Q: What does MACE-MPA-0 (machine-learned potential) give for ScAlN2 (Fd-3m)?
A: The energy relative to the P4/mmm order is -129.5 meV/atom.